- LuCuSn (space group F-43m): PBEsol phonon-limited resistivity at 300 K along the best direction 24.67 μΩ cm, ratio of the highest to the lowest resistivity by direction 1.00